Computed values

- diamond cubic Si (space group Fd-3m), Se on Si's site next to Sn on Si's site, charge +1, spin 1/2, about C3v symmetry, nucleus: Si with 4 Si at 2.35 to 2.36 Å, 3.7 Å from the atom with the most spin, mean of 6 alike: r²SCAN on HSE06 geometries (remark: probably depends on the cell's size; the isotropic part lacks core polarization) ²⁹Si isotropic hyperfine coupling constant -13.6 MHz, ²⁹Si anisotropic hyperfine parameter b (with A∥ = a + 2b) -0.80 MHz
- zinc-blende SiC, substitutional Au impurity at the Si site, 3C polytype, charge -2, spin 1/2, about Cs symmetry, nucleus: Si with 4 C at 1.84 to 1.91 Å, 1.84 Å from the atom with the most spin, mean of 2 alike: DD-PBE0 on HSE06 geometries (remark: the isotropic part lacks core polarization) ²⁹Si isotropic hyperfine coupling constant 15.2 MHz, ²⁹Si anisotropic hyperfine parameter b (with A∥ = a + 2b) -0.27 MHz
- HfSiO4 (space group I41/amd), Ti on Hf's site, charge -2, spin 1, about Cs symmetry, nucleus: Si with 4 O at 1.60 to 1.64 Å, 3.66 Å from the atom with the most spin, mean of 2 alike: DFT-HSE06 (remark: the isotropic part lacks core polarization) ²⁹Si isotropic hyperfine coupling constant -1.91 MHz, ²⁹Si anisotropic hyperfine parameter b (with A∥ = a + 2b) 0.27 MHz
- β-Si3N4, substitutional Ag impurity at the Si site, charge -2, spin 1/2, about Cs symmetry, nucleus: Si with 4 N at 1.67 to 1.74 Å, 3.06 Å from the atom with the most spin: PBEsol on HSE06 geometries (remark: the isotropic part lacks core polarization) ²⁹Si isotropic hyperfine coupling constant 2.27 MHz, ²⁹Si anisotropic hyperfine parameter b (with A∥ = a + 2b) -1.93 MHz